crystal  space group  case  functional  substitution energy [eV]
CdMg3O4  Amm2  Ag substituting for Cd, 1 in 4  DFT-PBEsol  2.7